DFT results

crystal & space group & functional & result \\
\hline
KTl$_2$TaS$_4$ & Pmn2$_1$, no. 31 & r2SCAN+rVV10 & average net Bader charge per K atom 0.84 e; average net Bader charge per Tl atom 0.61 e; average net Bader charge per Ta atom 2.07 e; average net Bader charge per S atom -1.03 e \\
Nb$_3$P & I$\bar{4}$, no. 82 & DFT (r2SCAN) & average net Bader charge per Nb atom 0.57 e; average net Bader charge per P atom -1.71 e \\
Mg$_6$IrAg$_5$ & Immm, no. 71 & DFT (r2SCAN) & average net Bader charge per Mg atom 1.57 e; average net Bader charge per Ir atom -2.81 e; average net Bader charge per Ag atom -1.32 e \\
Ta$_5$Tc$_4$Os & P4/mmm, no. 123 & DFT (r2SCAN) & average net Bader charge per Ta atom 1.13 e; average net Bader charge per Tc atom -1.04 e; average net Bader charge per Os atom -1.50 e \\